Computed values

Q: What does r²SCAN+rVV10 give for Ba$_4$Fe$_2$I$_4$Te$_5$ (space group No. 87)?
A: The formation enthalpy is -1.37 eV/atom.

Task: estimate the DFT (r2SCAN) result for Fe$_3$Mn$_3$PSi$_2$ (space group No. 189).
Answer: maximum local magnetic moment 3.13 Bohr magnetons, magnetisation μ$_{0M}$ 1.54 T, magnitude of the spin polarization at the Fermi level 54 % and lowest energy among non-FM spin configurations, referenced to FM 106 meV per magnetic atom

Task: estimate the vdW-DF3-opt2 result for RbInO (space group C2/m).
Answer: magnetization M 0.00 μB per atom

Q: What does HSEsol give for Cl$_3$GeKSr$_3$ (space group No. 221)?
A: The volume is 29.8 A^3/atom.

Q: What does the Bethe-Salpeter equation (on r²SCAN's bands) give for Cs$_2$F$_6$LiY (space group No. 225)?
A: The BSE binding energy of the lowest singlet exciton is 2.471 eV, the energy of the first bright exciton relative to the lowest singlet exciton is 197 meV, the total oscillator strength per unit volume of the lowest-energy bright exciton is 0.90 per nm³, the oscillator strength of the first bright exciton along its strongest polarization direction is 0.9 per nm³ and the singlet–triplet energy gap ΔE$_{ST}$ is 303.8 meV.

Q: What does r²SCAN+U give for Ca$_2$HfO$_4$ (space group No. 55)?
A: The volume is 13.1 A^3/atom.

Task: estimate the DFT (r2SCAN) result for Au$_4$Hf$_6$Rh$_3$Sn$_7$ (space group No. 5).
Answer: formation enthalpy -0.60 eV/atom

Task: estimate the DFT (r2SCAN) result for W2Ni3Si (space group R-3m).
Answer: volume 12.0 A^3/atom

Q: What does r²SCAN+U give for Ba$_8$Co$_8$O$_{23}$ (space group No. 1)?
A: The mass per unit volume is 6.01 g cm⁻³.

Task: estimate the PBEsol+DMFT at 600 K with U = 5.8 eV, paramagnetic result for MnO$_3$V (space group No. 148) (u: 5.8, double counting: following, kelvin: 600).
Answer: paramagnetic DMFT band gap 0.0 eV, largest long-lived local moment along one axis in paramagnetic DMFT 4.7 Bohr magnetons and max. local √⟨m_z²⟩ (DMFT) 4.76 Bohr magnetons

Task: estimate the DFT (r2SCAN) result for AsLaS (space group No. 62).
Answer: theoretical energy band gap 0.00 eV

Task: estimate the HSEsol result for As$_2$InKMg (space group No. 156).
Answer: magnetization M 0.00 μB per atom

Task: estimate the DFT (r2SCAN) result for defect chalcopyrite zinc gallium selenide.
Answer: mass per unit volume 5.10 g cm⁻³, formation energy ΔE$_{cp}$ relative to the most competing phases -26 meV atom⁻¹ and cohesive energy 3.24 eV/atom
Measurements on it find a density of 5.21 g/cm³ (defect chalcopyrite, structure uncertain).

Task: estimate the PBEsol+DMFT at 600 K with a fixed double counting result for CuCo3Se4 (space group I-42m) (double counting: fixed, kelvin: 600).
Answer: magnetic-ion character at the poorer band edge in DMFT, set to 0 if gapless or if a wide band determines the gap 0.0 % and DMFT lasting moment m averaged over the Co sites 1.3 Bohr magnetons

Q: What does r²SCAN+U give for Na2CoSiO4 (space group Pc)?
A: The mass per unit volume is 3.25 g cm⁻³ and the formation energy ΔE$_{cp}$ relative to the most competing phases is -12 meV atom⁻¹.

Q: What does DFT (r2SCAN) give for NbRbS$_2$ (space group No. 194)?
A: The formation enthalpy is -1.33 eV/atom.